Simulation summary

[r2SCAN+rVV10] monoclinic CsLaHgI₆ [C2]: mean Bader charge (Cs) = 0.85 e, mean Bader charge (La) = 1.88 e, mean Bader charge (Hg) = 0.49 e, mean Bader charge (I) = -0.54 e
[DFT (r2SCAN)] orthorhombic Ba₂Rh₂In [Immm]: mean Bader basin volume (Ba) = 27.4 Å³, mean Bader basin volume (Rh) = 26.6 Å³, mean Bader basin volume (In) = 26.1 Å³
[r2SCAN+U+rVV10] Co(SO4)2 [C2/m]: mean field temperature = 32 K, Curie Weiss temperature = -32 K, magnon bandwidth = 17 meV, fastest magnon speed = 11 km/s, slowest magnon speed = 1.2 km/s
[r2SCAN+rVV10] C33H20 [I-4]: energy above hull = 337 meV/atom, cohesive energy = 5.47 eV/atom, density = 1.24 g/cm³
[DFT (r2SCAN)] triclinic PdPt₂Te₂ [P-1]: plasma frequency = 3.81 eV, rms Fermi velocity = 5.43 ×10⁵ m/s, resistivity times mean free path = 19.5 ×10⁻¹⁶ Ω m², lowest plasma frequency = 3.63 eV, highest plasma frequency = 3.97 eV, resistivity times mean free path along best axis = 18.2 ×10⁻¹⁶ Ω m²
[hybrid DFT (HSE06)] BaSrCe2O6 [P21/m]: computed least direct gap = 4.17 eV, computed band gap with spin-orbit coupling = 3.90 eV, computed least direct gap with spin-orbit coupling = 3.90 eV
[DFT (r2SCAN)] LaRuRhGa2 [I-4m2], 99Ru Mössbauer spectrum: isomer shift against Ru metal (Ru) = -0.38 mm/s, quadrupole coupling (Ru) = 0.56 mm/s, field gradient Vzz (Ru) = 7.28 ×10²¹ V/m², field gradient's asymmetry (Ru) = 0.00
[DFT (r2SCAN)] monoclinic ScRu₂In [Cm]: nearest neighbours (Ru–Ru) = 2.67 Å, nearest neighbours (Sc–Ru) = 2.70 Å, nearest neighbours (Ru–In) = 2.74 Å
[DFT (r2SCAN)] orthorhombic MoRhCu [Imm2]: interband ε2 (0.5 eV) = 52, interband ε2 (0.75 eV) = 56, interband ε2 (1 eV) = 47, interband ε2 (1.25 eV) = 37, interband ε2 (1.5 eV) = 28, interband ε2 (2 eV) = 31
[r2SCAN+rVV10] monoclinic C₁₀H₆N₄O₄S₂ [P2₁/c]: nearest neighbours (C–H) = 1.08 Å, nearest neighbours (O–N) = 1.23 Å, nearest neighbours (C–N) = 1.33 Å, nearest neighbours (C–C) = 1.37 Å, nearest neighbours (C–S) = 1.75 Å
[DFT (r2SCAN)] orthorhombic InTa₃O₉ [Pnma]: volume = 11.3 Å³ per atom
[DFT (r2SCAN)] tetragonal EuYTl₂ [P4/mmm]: width of hyperbolic range = 0.00 eV, mean interband ε2 from 800 to 2500 nm = 32